Computed values

- NH-terminated TiN(111) (a full NH monolayer on the sites of the next N layer), reaction N-H* + RuCp2 → N-Ru(C5H5)* + CpH (RuCp2 = bis(cyclopentadienyl)ruthenium), surface cell area 0.93 nm², p = 10 Pa: transition-state theory on optB88-vdW//r2SCAN+rVV10 (remark: r2SCAN+rVV10 missed its lab check on sticking probabilities) log10 of the net rate per site in s⁻¹, ignoring competing reactions (150 °C) -25.3, log10 of the net rate per site in s⁻¹, ignoring competing reactions (250 °C) -20.3, log10 of the net rate per site in s⁻¹, ignoring competing reactions (350 °C) -16.9, log10 of the net rate per site in s⁻¹, ignoring competing reactions (450 °C) -14.4
- Si(110) slab with one H adsorbed on each Si atom of the top layer, reaction MoCl5 → MoCl4* + Cl* (opening one of the surface's Si-Si bonds), simulation cell cross-section 1.25 nm²: r2SCAN+rVV10 (remark: not checked against measurements; other bonds change too) reaction energy (from the separated reactants to the adsorbed products) 0.09 eV
- clean Pt(111), tetraisopropoxohafnium adsorbed, simulation cell cross-section 1.67 nm²: rev-vdW-DF2//r2SCAN+rVV10 (remark: this method missed its lab check on desorption; its electronic state is in doubt) molecular adsorption energy (negative if bound) -2.28 eV
- amorphous HfO₂ with 6.7 OH/nm², tetrakis(dimethylamido)hafnium adsorbed on a full inhibitor layer of 1-octanethiol (bound by OctSH + OH* → C8H17S* + H2O; 4.2 per nm²), simulation cell cross-section 1.19 nm²: transition-state theory on r2SCAN+rVV10 (remark: not checked against measurements; one patch of a glass that a learned potential made; with estimated vibrations) log10 of the rate constant of molecular desorption in s⁻¹ (150 °C) 12.5
- amorphous TiO₂ with 4.1 OH per nm², carrying the product of O-H* + MoO₂Br₂ → O-MoO₂Br* + HBr, reaction MoO2Br* + H2 → MoHO2* + HBr, surface cell area 1.46 nm², p = 10 Pa: transition-state theory on rev-vdW-DF2//r2SCAN+rVV10 (remark: not checked against measurements; one patch of a glass that a learned potential made; the precursor's own reaction is doubtful) Arrhenius activation energy of the reaction from the adsorbed state (250 °C) 1.18 eV, log10 of the rate constant of the reaction from the adsorbed state in s⁻¹ (250 °C) -1.7, log10 of the reverse rate constant in s⁻¹ (250 °C) 9.0, Arrhenius activation energy of desorption of the gaseous product (250 °C) 0.30 eV, log10 of the rate constant of desorption of the gaseous product in s⁻¹ (250 °C) 12.1, log10 of the reaction probability per collision (250 °C) -14.3
- methylated amorphous SiO2 (a model of SiOCH), with 2.8 Si-CH3 and 1.4 OH per nm², tricarbonyl(trimethylenemethane)ruthenium adsorbed on a full inhibitor layer of (3-aminopropyl)triethoxysilane (bound by APTES + H* → SiC7H18NO2* + C2H6O; 0.7 per nm²), 1.45 nm² cell: transition-state theory on r2SCAN+rVV10 (remark: not checked against measurements; one patch of a glass that a learned potential made; the slab may have a lower form; with estimated vibrations) Arrhenius activation energy of molecular desorption (250 °C) 0.54 eV, log10 of the prefactor of molecular desorption in s⁻¹ (250 °C) 17.6, log10 of the rate constant of molecular desorption in s⁻¹ (150 °C) 11.0, log10 of the rate constant of molecular desorption in s⁻¹ (250 °C) 12.3
- clean W(110), reaction HfCl4 → HfCl3* + Cl* at a full inhibitor layer of pinacolborane (bound by HBpin → BC6H12O2* + ½ H2; 2.7 per nm²), less one molecule per cell,, surface cell area 1.48 nm², p = 10 Pa: transition-state theory on rev-vdW-DF2//r2SCAN+rVV10 (remark: not checked against measurements; the inhibitors move aside, over an unknown barrier; the product can fall back, so it assumes a further step that takes 1 s; with estimated vibrations) log10 of the net rate per site in s⁻¹, ignoring competing reactions (150 °C) -2.3, log10 of the net rate per site in s⁻¹, ignoring competing reactions (250 °C) -1.7, log10 of the net rate per site in s⁻¹, ignoring competing reactions (350 °C) -1.4
- hydroxylated hexagonal La2O3(0001), with 10.0 OH per nm², bis(ethylcyclopentadienyl)ruthenium adsorbed on a full inhibitor layer of aniline (bound by aniline + OH* → C6H6N* + H2O; 3.3 per nm²), less one molecule per cell,, 1.20 nm² cell: r2SCAN+rVV10 (remark: not checked against measurements; the slab has a lower form; the surface has many forms, and lower ones may exist) molecular adsorption energy (negative if bound) -0.95 eV
- product state of Mo(cht)(CO)₃ → Mo(cht)(CO)₂* + CO on amorphous Ta₂O₅ with 4.7 OH per nm², reaction Mo(cht)(CO)2* + H2 → MoH(CO)2(cht·H)* (with further changes of bonds), surface cell area 1.27 nm², p = 10 Pa: transition-state theory on optB88-vdW//r2SCAN+rVV10 (remark: not checked against measurements; a higher saddle may lie on the way; one patch of a glass that a learned potential made; other bonds change too; the product can fall back, so it assumes a further step that takes 1 s; the slab has a lower form) log10 of the net rate per site in s⁻¹, ignoring competing reactions (150 °C) -19.4, log10 of the net rate per site in s⁻¹, ignoring competing reactions (250 °C) -17.8, log10 of the net rate per site in s⁻¹, ignoring competing reactions (350 °C) -16.7, log10 of the net rate per site in s⁻¹, ignoring competing reactions (450 °C) -15.9
- clean Ru(0001), reaction [C4H9S]* + CCTBA → [C4H9S]Co2(CO)5(C6H10)* + CO (CCTBA = dicobalt hexacarbonyl tert-butylacetylene) at a full inhibitor layer of butanethiol (bound by BuSH → C4H9S* + ½ H2; 5.7 per nm²), surface cell area 1.57 nm², p = 10 Pa: transition-state theory on r2SCAN+rVV10 (remark: not checked against measurements; from a constrained structure, not a true saddle; the final products' energy is unknown; with estimated vibrations) log10 of the net rate per site in s⁻¹, ignoring competing reactions (150 °C) -84.9, log10 of the net rate per site in s⁻¹, ignoring competing reactions (250 °C) -69.8, log10 of the net rate per site in s⁻¹, ignoring competing reactions (350 °C) -59.4
- bare tetragonal W2N(001), of the β-Mo2N type versus amorphous SiO2 with 4.1 OH per nm², initial uptake of tricarbonyl(trimethylenemethane)ruthenium with no inhibitor, precursor at 10 Pa: transition-state theory on r2SCAN+rVV10 (no better than guessing on published processes) (remark: this method missed its lab check on sticking probabilities; first steps on ideal surfaces, not a film's selectivity; one patch of a glass that a learned potential made; the limits are for a further step that takes 1 s or no time; the reference surface relaxed to a lower form; the slab has a lower form; this approach missed its lab check on selectivity; uptake on W2N(001) may be too high) lower limit of log10 of the uptake rate on W2N(001) over that on SiO2 (250 °C) 7.3, lower limit of log10 of the uptake rate on W2N(001) over that on SiO2 (350 °C) 7.0, upper limit of log10 of the uptake rate on W2N(001) over that on SiO2 (250 °C) 8.8, upper limit of log10 of the uptake rate on W2N(001) over that on SiO2 (350 °C) 10.3
- AlN(0001), with NH2 on three in four of the top Al atoms and NH3 on the rest, carrying the product of Mo(cht)(CO)3 → Mo(cht)(CO)2* + CO, reaction Mo(cht)(CO)2* + H2 → MoH(CO)2(cht·H)* (and then MoC9H10O2 leaves to the gas), simulation cell cross-section 1.00 nm²: r2SCAN+rVV10 (remark: not checked against measurements; the polar slab has an unscreened field) activation barrier (from the adsorbed state) 1.52 eV, transition-state energy (relative to the separated reactants) 1.43 eV, reaction energy (from the separated reactants to the adsorbed products) 0.15 eV, reaction energy (from the separated reactants to the separated products) 0.83 eV, desorption energy of the gaseous product 0.68 eV